* tetragonal SrTiO3, point defect Au_Ti, charge 0, spin 1/2, about C1 symmetry, nucleus: Au with 6 O at 1.98 to 2.15 Å, part of the defect and with the most spin: HSE06 hybrid DFT (remark: transition-metal guests' couplings missed their lab check; this charge is never the stable one; some of the distortion may be the host's own; the orbital term is left out, and may be large) principal component of the ¹⁹⁷Au HFC tensor with the smallest absolute value -18.6 MHz, intermediate-magnitude principal value of the ¹⁹⁷Au hyperfine tensor -77.8 MHz, largest-magnitude principal value of the ¹⁹⁷Au hyperfine tensor -78.8 MHz, core contribution to the ¹⁹⁷Au Fermi-contact term (A1c) -79.0 MHz